Simulation summary

Calculations on a film with its surfaces parallel to the (001) planes of Mg2O3Zn (slab thickness ca. 9 Å, Miller indices {110} in the underlying cubic lattice, Cu substitution at the outermost Mg positions) with PBE+rVV10L yield an average DOS within approximately ±0.2 eV of the Fermi level of 0.752 states/eV per atom. Calculations on the (11-20) surface of rhombohedral GeTe (10.4 Å slab) with GGA-PBEsol yield a specific surface energy of 0.40 J/m2. Calculations on a nanosheet of BiSb2ScSn2Te8 with GGA-PBEsol yield a mixing energy relative to isostructural SnBiSbTe4 and SnScSbTe4 sheets of 2.555 meV/atom. Calculations on the (11-20) surface of HfSi2Ta [No. 166] (3.7 Å slab) with GGA-PBE yield a WF of 4.29 eV. Calculations on the (11-20) surface of AlGa2P3 [No. 156] (7.7 Å slab) with GGA-PBEsol yield an ionization energy of 5.50 eV. With r2SCAN meta-GGA, we obtain for a sheet of In2SeS [R3m] (2 layers) a calculated band gap E_g of 1.62 eV. With rVV10, we obtain for S2SeSnTeW [No. 156] a calculated band gap E_g of 0.00 eV. With rigid-ion Morse (force field), we obtain for the (110) surface of Mg3O4Zn [No. 123] (6.3 Å slab) a specific surface energy of 1.08 J/m2. With PET-OMat-S+D3(BJ) (machine-learned potential), we obtain for Cs2Ga2TeS3 [P1] a transverse acoustic velocity v_T in polycrystalline form of 1.401 km s⁻¹ and a Θ_D (elastic) of 144.9 K. With GGA-PBE, we obtain for D019 YAl3 [P63/mmc] an average DOS within approximately ±0.4 eV of the Fermi level of 0.332 states/eV per atom. Calculations on C4Ca3CdO12 [No. 2] with r2SCAN meta-GGA (remark: doubtful: the cell and its end members may not have kept one structure) yield an E_mix (ref. CaCO3 and CdCO3, both Pnma) of -0.762 meV/atom. Calculations on a nanosheet of MoReS4 [No. 51] (2-layer) with vdW-DF2 yield a WF of 4.70 eV. With GGA-PBEsol, we obtain for the (10-10) surface of wurtzite TeZn (3.7 Å slab) a mean nearest-neighbour (NN) spacing of 2.558 Å, a film thickness (nucleus to nucleus) of 1.874 Å and a minimum distance between any two atoms of 2.558 Å. With DFT-LDA, we obtain for the (010) surface of Na2S [No. 62] (4.3 Å slab) a calculated minimum direct band gap of 1.599 eV. With PBE+D4, we obtain for the (11-20) surface of Ga2NP [No. 160] (7.0 Å slab) an ionization energy of 5.29 eV. Calculations on the (010) surface of CoFe3 [No. 65] (8.1 Å slab) with GGA-PBE yield a total magnetic moment per atom of 2.41 μB/atom. With PBEsol+D3(BJ)-ATM, we obtain for the (110) surface of chalcopyrite AgInSe2 [I-42d] (12.9 Å film) a specific surface energy of 0.54 J/m2. With r2SCAN meta-GGA, we obtain for AlAs3Ga2 [No. 186] a cell parameter a of 3.997 Å and a lattice parameter c of 19.77 Å. Calculations on a nanosheet of InSSbTe2 [No. 160] (3-layer) with PBE+D3 yield a calculated band gap E_g of 0.30 eV. With LAK, we obtain for a nanosheet of SSeW [No. 164] (3-layer) (remark: doubtful) a conduction band minimum below the vacuum level of 3.47 eV. With EAM (force field), we obtain for the (001) surface of MoW [No. 11] (15.6 Å slab) a specific surface energy of 2.49 J/m2. With GGA-PBE, we obtain for H_i^× in CGaNb2 [No. 194] (32-atom supercell) an average DOS within approximately ±0.4 eV of the Fermi level of 0.372 states/eV per atom. With GGA-PBE, we obtain for the (111) surface of L12 Fe3Ga [No. 221] (4.2 Å slab) a WF of 4.76 eV. With optB88-vdW, we obtain for S_C (site 2 of 2) in C3NbTa2 [No. 12] (sublattice concentration 1/15) (remark: doubtful: it includes the strain energy of another functional's geometry) a substitutional energy of 0.92 eV. Calculations on GaInSSe [No. 8] with PET-MAD-S 1.6+D3(BJ) (machine-learned potential) yield a bulk modulus of 32 GPa. With PW91, we obtain for the (11-20) surface of PtSeTe [No. 156] (7.8 Å slab) a calculated band gap E_g of 0.00 eV. Calculations on a nanosheet of portlandite CaH2O2 (2-layer) with optB86b-vdW yield an ionization energy of 4.96 eV. Calculations on the (010) surface of TiSiO4 [Cmmm] (6.4 Å film) with GGA-PBE yield a calculated minimum direct band gap of 1.502 eV. With GGA-PBE, we obtain for V_Si^× (site 2 of 3) in C4Si3Ta [No. 156] (32-atom supercell) an average DOS within approximately ±0.4 eV of the Fermi level of 0.244 states/eV per atom. Calculations on Ga_Ge in CaGeHNi [No. 129] (Ga doping level: 12.5%) with GGA-PBEsol yield an average DOS within approximately ±0.4 eV of the Fermi level of 0.382 states/eV per atom. Calculations on NiS [No. 166] with GGA-PBE yield a cell parameter a of 3.352 Å and a lattice parameter c of 8.224 Å. With HSE03, we obtain for V_Se^× in a sheet of S3SeSn2 (36-atom supercell) a conduction band minimum below the vacuum level of 5.00 eV.